{"formula": "OH-containing amorphous SiO2 (OH/Si molar ratio 1/6, cell composition Si36O75H6)", "case": "reaction Si-O + HF → Si-F + H-O of one molecule with one Si-O bond, at one 1.62 Å bond picked as typical, with the attacked Si bonded to 4 O, and the leaving O to 2 Si at an angle of 131° to the bond, before the molecule comes", "xc": "r2SCAN+rVV10", "remark": "the glass is a bond-switching model", "net charge on the attacked Si by Bader partitioning [e]": 3.27, "leaving O Bader charge [e]": -1.63}
{"formula": "interstitial N at the coincidence interface of Al3Sc(111) with N-terminated WC-type TaN(0001)", "case": "one solute atom per 0.87 nm², matched at 1:4 surface cells, rotated by 0°, TaN strained by -1.6% and -1.6%", "xc": "DFT (PBEsol)", "remark": "the same calculation in r2SCAN missed its lab check; an idealized interface, with no sites tried inside the TaN; the conductor would break within itself first; the fracture surfaces are metastable", "solute-induced change in the work of separation per solute atom in the Rice-Wang model, solute on the Al3Sc side after fracture (negative = embrittling) [eV]": -0.43}
{"formula": "amorphous In-Ga oxide (In:Ga = 1:2)", "case": "O atom (bonded to 1 In and 3 Ga at 1.93 to 2.33 Å), defect-free, quenched sample 2", "xc": "r2SCAN with semicore states", "remark": "such values missed their lab check; a learned potential made the glass", "¹⁷O quadrupolar coupling constant C_Q [MHz]": 2.54}
{"formula": "the reaction cyclo[C(CH2CH3)CH2CH2CHCH]* → EtCpH* + H* on Co(0001)", "case": "EtCpH: 1-ethylcyclopentadiene", "xc": "RPBE//rev-vdW-DF2", "remark": "not checked against measurements", "reaction energy relative to isolated adsorbed species, without coadsorbate interactions [eV]": -0.19}